Simulation summary

Compound & Space group & System & Theory & Remark & Result \\
\hline
MoOCl4 adsorbed on Mo(321) already carrying 7.2 CH3 adsorbates per square nanometre & - & surface cell area 1.11 nm² & rev-vdW-DF2 & this method missed its lab check on clean surfaces; the layer rearranges into a higher form than its reference, and a lower one may exist; it may split as it lands; the search may have missed a lower arrangement of the layer & change in adsorbate binding energy from the clean surface (positive = weakened, negative = strengthened) 3.57 eV \\
zincblende Si0.5Ge0.5 & F-43m & Ga_Si-Ga_Si complex, an ordered alloy, charge -1, spin 1/2, about C2v symmetry, nucleus: Si with 4 Ge at 2.39 to 2.41 Å, 4.58 Å from the atom with the most spin, mean of 4 alike & hybrid DFT (HSE06) & the cell is far too small for this state & Voronoi spin population of the atom 0.004 electrons; spin-up minus spin-down p occupation in the atom's PAW sphere 0.001 electrons; d-projected spin magnetization within the atom's PAW sphere 0.001 electrons \\
the reaction MoOI3* → MoOI2* + I* on Si-terminated Mo5Si3(110) & - & - & RPBE//rev-vdW-DF2 & this method puts whole depositions too far uphill & reaction energy at infinite separation of the adsorbed species -0.86 eV \\
H_O (one H on an O site) in amorphous In-W-Zn oxide with In:W:Zn = 3:1:2 & - & site-averaged, E_F at the CBM, relative to ½O2 and ½H2 & DFT (r2SCAN) & a learned potential made the glass; not checked against measurements; single trapped electrons weren't searched, and may be lower in hybrids & formation energy at charge +1 3.34 eV \\
monoclinic ZrO2 & - & Co_Zr center, charge +2, spin 5/2, about C1 symmetry, nucleus: Zr with 7 O at 2.02 to 2.28 Å, 3.93 Å from the atom with the most spin & r2SCAN on HSE06 geometries & hardly checked against measurements for such a metal; a lower, rearranged state exists; the ground state is unsure; the isotropic part is numerically unsure by about 3 MHz; the isotropic part lacks core polarization; in a test radical the isotropic part was over 25% off the all-electron value & isotropic hyperfine parameter a for zirconium-91 3.56 MHz \\
H_i near the HfO2/GaAs(001) interface with Ga termination & - & 5.4 Å into the GaAs from interface 2, the lower cation-terminated (001) face of GaAs against HfO2, bonded to 1 As + 1 Ga at charge +1, bonded to 1 Ga at charge -1 & HISS & one site in one model; a metastable level in HSE06; its depth differs with its charge; the same calculation in HSE06 missed its lab check & E_t − E_v (0/-1), GaAs 0.72 eV \\
monoclinic HfO2 & P21/c & Nb on Hf's site next to a vacancy of O, charge -2, spin 1/2, on the O site with 4 Hf at a mean 2.20 Å, about C1 symmetry, nucleus: Hf with 6 O at 2.07 to 2.26 Å, 3.14 Å from the atom with the most spin & hybrid DFT (HSE06) & hardly checked against measurements for such a metal; the isotropic part lacks core polarization & ¹⁷⁷Hf HFC principal value A_ii (lowest in magnitude) -29.2 MHz; intermediate-magnitude principal value of the ¹⁷⁷Hf hyperfine tensor -31.8 MHz; ¹⁷⁷Hf HFC principal value A_ii (greatest in magnitude) -34.5 MHz \\
hydrogenated amorphous silicon carbide (SiC:H) with 42% H (modelled as Si40C44H60) & - & reaction Si-CH3 + CH3OH → Si-OCH3 + CH4 of one molecule with one Si-CH3 bond, at one 1.89 Å bond picked as typical, with the attacked Si bonded to 4 C, and the leaving C to 3 H and 1 Si at angles of 111°, 111° and 112° to the bond & rev-vdW-DF2 on r2SCAN+rVV10 geometries & the same calculation in r2SCAN+rVV10 missed its lab check on reaction energies; the glass is a bond-switching model & ΔE_rxn (vs. free molecule + empty glass, by-product removed to the gas phase, negative = favourable) -1.08 eV \\
gas-phase silylation Ni(tmeda)Cl2 + SiH4 → Ni(tmeda)(SiH3)Cl + HCl & - & tmeda: tetramethylethylenediamine & ωB97X-D3(BJ) & - & distance between the newly bonded Ni and Si atoms in the first product 2.22 Å; BO_Mayer(Ni–Si) of the new bond in product 1 0.95; Hirshfeld atomic charge of nickel in product 1 -0.04 e; H-Cl bond length in the second product (bond formed by the reaction) 1.28 Å; H–Cl Mayer bond order in the second product (new bond) 0.99 \\
second transition state in the aqueous cleavage of the Si-C bond of Si(OH)2-CH2 in the ring Si(OH)2CH2(SiH2CH2) (a cluster model of SiC or SiCO) by HF & - & 3 further explicit waters, etchant at 1 mol/L, associative path; at this point: Si-C breaks and 2 H transfers & B3LYP-D4/C-PCM & - & Si–C(leaving group) distance 2.585 Å; imaginary frequency (absolute value) 206 cm^-1 \\
α-cristobalite SiO2(101) slab with 4.9 single Si–OH groups per square nanometer of surface & - & reaction In-O-H* + SiCl4 → In-O-SiCl3* + HCl (next cycle's ligand exchange; following O-H* + InMe3 → O-InMe2* + CH4 and then O-InMe2* + H2O → O-InMe(OH)* + CH4 and then O-InMe(OH)* + H2O → O-In(OH)2* + CH4; the grafted In is bonded to one O and one OH of the surface), 1.63 nm² supercell & transition-state theory on rev-vdW-DF2//r2SCAN+rVV10 & r2SCAN+rVV10 missed its lab check on barriers; a lower path may exist; other bonds change too; the starting surface has a lower form & log10 of the pseudo-first-order rate constant (s⁻¹) for reaction of a free site with the gas at 1 Torr and 100 °C 1.2; log10 of the pseudo-first-order rate constant (s⁻¹) for reaction of a free site with the gas at 1 Torr and 200 °C 1.1; log10 of the pseudo-first-order rate constant (s⁻¹) for reaction of a free site with the gas at 1 Torr and 300 °C 1.1; log10 of the pseudo-first-order rate constant (s⁻¹) for reaction of a free site with the gas at 1 Torr and 400 °C 1.1; lg k, k in s⁻¹, for barrier crossing from an intermediate at 100 °C -0.6; lg k, k in s⁻¹, for barrier crossing from an intermediate at 200 °C 2.1 \\
amorphous indium-zinc oxide (1:2 In:Zn) & - & O atom (bonded to 2 In and 2 Zn at 1.94 to 2.24 Å), defect-free, melt-quenched sample 5 & r2SCAN with semicore states & such values missed their lab check; a learned potential made the glass & ¹⁷O quadrupolar coupling constant C_Q 1.74 MHz \\
shorted metal-ferroelectric-metal structure of Pca2_1 Hf0.5Zr0.5O2(001) with Ni(111) as top and bottom electrodes & - & 8 cation layers, ordered cation arrangement, fcc nickel pseudomorphic to the film, single ferroelectric domain, abrupt junctions, P relative to centrosymmetric cubic fluorite & r2SCAN+rVV10 & not checked against measurements & lower principal epitaxial strain of the electrode on the film (tensile positive) -2.1 %; first principal strain ε_1 of the electrode lattice-matched to the film (tension positive) 3.6 % \\
amorphous In-Ga-Zn-O (In:Ga:Zn = 1:2:1) & - & Ga atom (bonded to 4 O and 1 H; to 4 O without the defect; 1.77 Å from the defect) at interstitial H (charge -1; as H on metal; nearest metals Ga at 1.6 Å, Ga at 1.8 Å, Ga at 2.8 Å, In at 3.0 Å and Ga at 3.2 Å) & LAK on r2SCAN geometries & such values missed their lab check; a learned potential made the glass; usually not the lowest form at this charge & nuclear quadrupole coupling constant C_Q of ⁷¹Ga -17.8 MHz \\
amorphous In-Ga-Zn oxide (In:Ga:Zn = 2:3:1) & - & O atom (bonded to 1 In and 2 Ga; 3.70 Å from the defect) at interstitial H (charge +1; as a hydroxyl; nearest metals Ga at 2.4 Å, Ga at 2.6 Å, In at 2.7 Å, Ga at 2.8 Å and Ga at 3.0 Å) & LAK on r2SCAN geometries & such values missed their lab check; a learned potential made the glass & ¹⁷O quadrupolar coupling constant C_Q 3.86 MHz \\
the aqueous cleavage of the Ge-Si bond of GeH(SiH3)2-SiH3 (a cluster model of SiGe) by NH2O⁻ & - & 3 further explicit waters, etchant at 1 mol/L, direct path with no adduct & ωB97M-V/C-PCM//B3LYP-D4 & this method missed its lab check; no saddle was found, so a constrained structure stands in for it; in ωB97M-V/SMD it lies below a neighboring minimum, so is no barrier from that side & G(TS1) − G(separated reactants) for Ge-O formation and Ge-Si cleavage at 25 °C 106.8 kJ mol⁻¹ \\
CH3CHCH3* → CH3CCH3* + H* on θ-CuAl2(101) (Al/Cu-terminated) & - & - & harmonic transition-state theory on rev-vdW-DF2 & this method missed its lab check on barriers & log10(k_f/s⁻¹) at 200 °C 0.5; log10(k_f/s⁻¹) at 300 °C 2.6; log10(k_f/s⁻¹) at 400 °C 4.1; common logarithm of the rate constant of the back reaction in s⁻¹ per site, at 300 °C and unit coverages 7.6 \\
amorphous Ga-Zn oxide (Ga:Zn = 1:1) & - & O atom (bonded to 1 Ga and 2 Zn; 3.71 Å from the defect) at an O vacancy (charge +2; the missing O was bonded to 1 Ga and 2 Zn; nearest metals Zn at 2.5 Å, Zn at 2.5 Å, Ga at 2.8 Å, Ga at 3.1 Å and Ga at 3.4 Å) & DFT (r2SCAN) & not checked against measurements; a learned potential made the glass; includes a lasting rearrangement of the glass; without the cell's charged background, about 0.2 eV higher per unit of positive charge; with the core hole its sign may differ & ΔE_B(O 1s, initial state) with respect to the pristine-film O average 0.05 eV; ΔE_B(O 1s, initial state) with respect to the same site in the defect-free cell 0.07 eV \\
C vacancy near the SiO2/4H-SiC(11-20) interface & - & 4-fold Si-coordinated site in 4H-SiC, 0.7 Å away from interface 1 & hybrid DFT (HSE06) & one site in one model; the defect moves or rebonds away from this site; includes a wider rearrangement of the stack; not converged with the cell's size; this method missed its lab check & spacing of the (q/q−1) and (q+1/q) charge transition levels, U_eff = ε(q/q−1) − ε(q+1/q), at q = +1 0.22 eV \\
amorphous In-Ga-Zn oxide (In:Ga:Zn = 4:1:1) & - & O atom (bonded to 4 In; 3.96 Å from the defect) at an O vacancy with one H 3.7 Å away (charge -1; as H on metal; the missing O was bonded to 4 In; the metals nearest to the vacant site are Ga at 1.7 Å, In at 1.7 Å, In at 1.8 Å, In at 3.2 Å and Zn at 3.6 Å) & DFT (r2SCAN) & not checked against measurements; a learned potential made the glass; it may ionize in a larger cell; metals trap two of the electrons, and in HSE06 such forms are almost never as stable as charge +1; without the cell's charged background, about 0.2 eV higher per unit of positive charge; with the core hole its sign may differ & ΔE_B(O 1s, initial state) with respect to the pristine-film O average -0.01 eV; ΔE_B(O 1s, initial state) with respect to the same site in the defect-free cell 0.08 eV \\
gaseous MoO2MeCl & - & name: chloro(methyl)dioxomolybdenum & binary-encounter-Bethe (BEB) theory on G0W0 levels//ωB97X-D3(BJ) & not checked against measurements & maximum total electron-impact ionization cross section 13.6 Å²; electron ionization (EI) cross-section peak energy 82 eV \\
ZrB2 & P6/mmm & C bound to the Zr vacancy & PBEsol on rescaled r2SCAN geometries & not checked against measurements & base-10 logarithm of the number of vacancies per host atom needed to bind half of the carbon atoms at 100 °C -26.0; base-10 logarithm of the number of vacancies per host atom needed to bind half of the carbon atoms at 400 °C -15.1; base-10 logarithm of the number of vacancies per host atom needed to bind half of the carbon atoms at 800 °C -10.1 \\
net reaction Ni(CH2CHCH2)2 (gas) + 2 SiH3CH3 (gas) ⟶ NiSi2 (solid) + 3 C2H4 (gas) + C2H2 (gas) + 4 H2 (gas) & - & - & r2SCAN+rVV10//rev-vdW-DF2 & this method missed its lab check, putting depositions too far uphill & electronic energy change of the reaction, ΔE 2.74 eV; reaction free energy at 200 °C with each gas at 1 bar -0.70 eV; reaction free energy at 300 °C with each gas at 1 bar -1.32 eV; reaction free energy at 400 °C with each gas at 1 bar -1.95 eV \\
pristine Pt(111) surface & - & reaction Br* + H* → HBr (ligand's removal by adsorbed hydrogen; following HBr → Br* + H*), 1.07 nm² surface cell & r2SCAN+rVV10 & its electronic state is in doubt; the saddle covers only part of the step; the saddle may be that of another motion & zero-point correction to the activation barrier -0.05 eV \\